DFT results

- gas-phase reaction YCp2(SH) → YCp2 + SH: PBE0-D3(BJ) (remark: not checked against measurements) ΔH_diss(298 K) of the bond 411.4 kJ mol⁻¹, entropy of reaction, ΔS_rxn (T = 298 K, P = 1 bar) 146 J/(mol K)
- tetragonal (P42/nmc) ZrO2 doped with Si on 6.25% of the cation sites, plus uncompensated vacancies on 1.56% of the O sites, stress-free, one quasi-random Zr30Si2O63 cell: r2SCAN+rVV10 (remark: this method missed its lab check) average clamped static dielectric constant 39.9, lowest principal static dielectric constant at constant strain 22.1, second-largest principal static permittivity at constant strain 43.8, ε_max^S (static, largest principal value) 54.0
- amorphous SiO2 with 2.1 OSiMe3 and 2.1 OH per nm², with adsorbed HCl, coverage 0.69 per nm², intact: HSE06-D3//r2SCAN+rVV10 (remark: not checked against measurements; one small patch, and a learned potential made the glass; the surface is metastable, as it has a lower form) adsorbate binding energy Eb (more negative = stronger binding) -0.43 eV
- single gas-phase pair of neutral Si and W atoms, lowest electronic state found, head-on collision, by centre-of-mass energy: scalar-relativistic r2SCAN (remark: not checked against measurements) turning-point distance for a collision energy of 300 eV 0.795 Å, turning-point distance for a collision energy of 1000 eV 0.562 Å, turning-point distance for a collision energy of 3000 eV 0.3934 Å
- OH-terminated β-Ga2O3(010) (5.8 terminal and 5.8 bridging groups per nm²) after exchange of 8.7 OH groups per nm² for bromine, 1.37 nm² cell: RPBE//r2SCAN+rVV10 (remark: a rebuilt layer, which a real surface needn't reach) change in the vacuum level from the unmodified surface, with potentials aligned deep in the slab 1.78 eV
- O* + NH* → N* + OH* on Ru(10-11): RPBE//rev-vdW-DF2 (remark: not checked against measurements) ΔE_rxn (species adsorbed separately) 0.58 eV
- ionizing collision of an electron with a free CoHF2 molecule producing CoHF + F⁺ + 2e: r2SCAN-D4//ωB97X-D3(BJ) (remark: not checked against measurements) thermodynamic threshold (T = 0 K) 21.73 eV
- Si-terminated fluorite NiSi2(111) roughened by a compact island of about half a monolayer of its own atoms, cut with its top layer 0.78 Å above the next (Ni) layer, 151 Å² surface cell: LAK + Boltzmann transport (remark: the same calculation in r2SCAN missed its lab check on pure metals) complement of the specularity parameter, 1 - p (0 for specular scattering) 0.729, surface-scattering contribution to the resistivity–thickness product per surface, thick-film limit 22.84 μΩ cm nm